Computed values

Crystal  Space group  Case  Theory  Remark  Result
SnGeB4O6F4  Cm  -  hybrid DFT (HSE06)  doubtful: it includes the strain energy of another functional's geometry  formation energy referenced to the P31m phases of SnB2O3F2 and GeB2O3F2 0.737 meV per atom
HfSn2S3Se3  P3m1  substitutional Sb on the S site (site 2 of 3), 1 in 12  rev-vdW-DF2  doubtful  total spin magnetic moment of the cell 0.334 μ_B; largest on-site spin moment 0.061 μ_B